DFT results

Within HSE06-D3(BJ)//r²SCAN+rVV10, the reaction Hf* + 4 F* + 4 HCl(g) → Hf vacancy + HfCl4(g) + 4 HF(g) at a top Hf atom (originally bonded to 6 F) on amorphous-state HfF4 (1.39 nm² supercell) (remark: r2SCAN+rVV10 missed its lab check on which materials etch; one site of one small amorphous model) is found to have a ΔE_rxn per atom removed (overall reaction) of 3.22 eV.
The reaction Ti* + 4 Hacac(g) → Ti vacancy holding 4 H + Ti(acac)4(g) at a top Ti atom (originally bonded to 5 O) on clean TiO2(110) (rutile) (1.15 nm² supercell) was studied in rev-vdW-DF2//r²SCAN+rVV10 (remark: r2SCAN+rVV10 missed its lab check on which materials etch; sensitive to the slab's thickness), where its ΔE_rxn per atom removed (overall reaction) equals -0.74 eV.
The reaction Hf* + 4 F* + 4 HCOOH(g) → Hf vacancy + Hf(HCOO)4(g) + 4 HF(g) at a top Hf atom (originally bonded to already come out onto the surface, 6.3 Å from its site, and has 6 F) on F-terminated m-HfO2(-111) (18.3 F nm⁻²) (on a reconstructed surface, cell area 1.31 nm²) was studied in r²SCAN+rVV10 (remark: this method missed its lab check on which materials etch; the surface has many rebuilt forms, and lower ones may exist; the surface is metastable, as it has a lower form), where its ΔE_rxn per atom removed (overall reaction) equals 3.44 eV.
Within ωB97M-V//r²SCAN+rVV10, the reaction Hf* + 4 Cl* + iPrOH(g) → Hf vacancy + HfCl3(OiPr)(g) + HCl(g) at a top Hf atom (originally bonded to 4 O and 3 Cl) on chlorinated monoclinic HfO2(-111), with 9.2 Cl per nm² (1.31 nm² cell) (remark: r2SCAN+rVV10 missed its lab check on which materials etch; includes the strain of a crowded layer; may include a rearrangement of the surface) is found to have a ΔE_rxn per atom removed (overall reaction) of 1.74 eV.
Within ωB97M-V//r²SCAN+rVV10, the etch reaction 1/2 Sc2O3(s) + 3 HCOOH(g) → Sc(HCOO)3(g) + 1.5 H2O(g) of bulk solid phase of Sc2O3 (Ia-3) (remark: only r2SCAN+rVV10 has a lab check's verdict) is found to have a ΔE_rxn per atom removed (overall reaction) of 0.82 eV.
Within rev-vdW-DF2//r²SCAN+rVV10, the reaction Ga* + 3 H(Me2amd)(g) → Ga vacancy holding 3 H + Ga(Me2amd)3(g) (Me2amd = N,N'-dimethylacetamidinate) at a top Ga atom (originally bonded to 3 O) on bare β-Ga2O3(010) (1.37 nm² cell) (remark: r2SCAN+rVV10 missed its lab check on which materials etch; the surface is metastable, as it has a lower form) is found to have a ΔE_rxn per atom removed (overall reaction) of -2.50 eV.
Within RPBE//r²SCAN+rVV10, the reaction Al* + 3 Hacnac(g) → Al vacancy holding 3 H + Al(acnac)3(g) (acnac = 4-iminopent-2-en-2-olate) at a top Al atom (originally bonded to 3 O) on clean a-Al2O3 (1.11 nm² supercell) (remark: r2SCAN+rVV10 missed its lab check on which materials etch; one patch of a glass that a learned potential made) is found to have a ΔE_rxn per atom removed (overall reaction) of -1.85 eV.
The etch reaction LaF3(s) + 2 N2H4(g) → LaF3(N2H4)2(g) of bulk LaF3 (P-3c1) was studied in RPBE//r²SCAN+rVV10 (remark: only r2SCAN+rVV10 has a lab check's verdict), where its ΔE_rxn per atom removed (overall reaction) equals 1.11 eV.
The reaction Al* + 3 F* + 3 C2H6(g) → Al(C2H5)3(g) + 3 HF(g) at the added Al atom (originally bonded to 5 F) on α-AlF3(01-12) with an added AlF3 monomer (1.92 nm² supercell) was studied in r²SCAN+rVV10 (remark: this method missed its lab check on which materials etch), where its ΔE_rxn per atom removed (overall reaction) equals 9.78 eV.
Within ωB97M-V//r²SCAN+rVV10, the reaction In* + 3 F* + Sn(acac)2(g) → In vacancy + InF2(acac)(g) + SnF(acac)(g) at a top In atom (originally bonded to 6 F) on InF3(01-12) (1.17 nm² cell) (remark: r2SCAN+rVV10 missed its lab check on which materials etch) is found to have a ΔE_rxn per atom removed (overall reaction) of 3.74 eV.
The etch reaction YF3(s) + PMe3(g) → YF3(PMe3)(g) of bulk YF3 (Pnma) was studied in rev-vdW-DF2//r²SCAN+rVV10 (remark: only r2SCAN+rVV10 has a lab check's verdict), where its ΔE_rxn per atom removed (overall reaction) equals 2.95 eV.
Within rev-vdW-DF2//r²SCAN+rVV10, the reaction Zr* + 4 F* + 4 HCl(g) → Zr vacancy + ZrCl4(g) + 4 HF(g) at a top Zr atom (originally bonded to 6 F) on β-ZrF4(-111) surface (1.80 nm² supercell) (remark: r2SCAN+rVV10 missed its lab check on which materials etch) is found to have a ΔE_rxn per atom removed (overall reaction) of 2.91 eV.
Within rev-vdW-DF2//r²SCAN+rVV10, the reaction Al* + 3 F* + 2 Zn(C2H5)2(g) → Al vacancy + AlF(C2H5)2(g) + 2 ZnF(C2H5)(g) at a top Al atom (originally bonded to 4 F and 2 O) on amorphous-state AlOF (on a reconstructed surface, cell area 1.39 nm²) (remark: r2SCAN+rVV10 missed its lab check on which materials etch; one site of one small amorphous model) is found to have a ΔE_rxn per atom removed (overall reaction) of 5.95 eV.
Within rev-vdW-DF2//r²SCAN+rVV10, the etch reaction MgF2(s) + HCOOH(g) → MgF(HCOO)(g) + HF(g) of bulk MgF2 (P42/mnm) (remark: only r2SCAN+rVV10 has a lab check's verdict) is found to have a ΔE_rxn per atom removed (overall reaction) of 3.45 eV.
Within HSE06-D3(BJ)//r²SCAN+rVV10, the reaction Sc* + 3 F* + 2 HNMe2(g) → Sc vacancy + ScF(NMe2)2(g) + 2 HF(g) at a top Sc atom (originally bonded to 5 F) on five-coordinate site of ScF3(100) (1.62 nm² supercell) (remark: r2SCAN+rVV10 missed its lab check on which materials etch; the vacancy's form may be peculiar to r2SCAN+rVV10) is found to have a ΔE_rxn per atom removed (overall reaction) of 8.32 eV.
Within HSE06-D3(BJ)//r²SCAN+rVV10, the etch reaction HfF4(s) + 4 HI(g) → HfI4(g) + 4 HF(g) of bulk HfF4 (C2/c) (remark: only r2SCAN+rVV10 has a lab check's verdict) is found to have a ΔE_rxn per atom removed (overall reaction) of 3.21 eV.
The reaction Sn* + 4 F* + 4 SiCl4(g) → Sn vacancy + SnCl4(g) + 4 SiFCl3(g) at a top Sn atom (originally bonded to 5 O and 1 F) on fluorinated rutile SnO2(110) surface with F coverage of 9.3 nm⁻² (1.29 nm² supercell) was studied in RPBE//r²SCAN+rVV10 (remark: r2SCAN+rVV10 missed its lab check on which materials etch; sensitive to the slab's thickness; the last uptake includes an O atom's return to its site), where its ΔE_rxn per atom removed (overall reaction) equals -0.54 eV.
The reaction Zn* + 2 CH3COOH(g) → Zn vacancy holding 2 H + Zn(CH3COO)2(g) at a top Zn atom (originally bonded to 3 O) on ZnO(10-10) (wurtzite, P6_3mc, bare surface) (1.34 nm² supercell) was studied in RPBE//r²SCAN+rVV10 (remark: r2SCAN+rVV10 missed its lab check on which materials etch), where its ΔE_rxn per atom removed (overall reaction) equals -0.58 eV.
Within RPBE//r²SCAN+rVV10, the reaction In* + 3 Hhfac(g) → In vacancy holding 3 H + In(hfac)3(g) at a top In atom (originally bonded to 5 O) on (111)-oriented bixbyite In2O3 with a clean surface (1.78 nm² supercell) (remark: r2SCAN+rVV10 missed its lab check on which materials etch) is found to have a ΔE_rxn per atom removed (overall reaction) of -0.73 eV.
The reaction Zn* + 2 Cl* + 2 THF(g) → Zn vacancy + ZnCl2(THF)2(g) at a top Zn atom (originally bonded to 4 Cl) on δ-ZnCl2(100) surface (1.82 nm² supercell) was studied in r²SCAN+rVV10 (remark: not checked against measurements), where its ΔE_rxn per atom removed (overall reaction) equals 0.86 eV.
Within HSE06-D3(BJ)//r²SCAN+rVV10, the reaction Zr* + 4 F* + HNMe2(g) → Zr vacancy + ZrF3(NMe2)(g) + HF(g) at a top Zr atom (originally bonded to already come out onto the surface, 6.4 Å from its site, and has 6 F) on F-terminated m-ZrO2(-111) (18.0 F nm⁻²) (on a reconstructed surface, cell area 1.33 nm²) (remark: r2SCAN+rVV10 missed its lab check on which materials etch; the surface has many rebuilt forms, and lower ones may exist; the surface is metastable, as it has a lower form) is found to have a ΔE_rxn per atom removed (overall reaction) of 3.52 eV.
The etch reaction SnF4(s) + NH3(g) → SnF4(NH3)(g) of bulk solid phase of SnF4 (I4/mmm) was studied in HSE06-D3(BJ)//r²SCAN+rVV10 (remark: only r2SCAN+rVV10 has a lab check's verdict), where its ΔE_rxn per atom removed (overall reaction) equals 0.47 eV.
The reaction Ni* + 2 Cl* + N2H4(g) → Ni vacancy + NiCl2(N2H4)(g) at a top Ni atom (originally bonded to 5 Cl) on (10-14) surface of NiCl2 (1.44 nm² supercell) was studied in rev-vdW-DF2//r²SCAN+rVV10 (remark: not checked against measurements), where its ΔE_rxn per atom removed (overall reaction) equals 1.59 eV.
The etch reaction NiO(s) + 2 H(Me2amd)(g) → Ni(Me2amd)2(g) + H2O(g) (Me2amd = N,N'-dimethylacetamidinate) of bulk NiO (Fm-3m) was studied in rev-vdW-DF2//r²SCAN+rVV10 (remark: only r2SCAN+rVV10 has a lab check's verdict), where its ΔE_rxn per atom removed (overall reaction) equals 0.43 eV.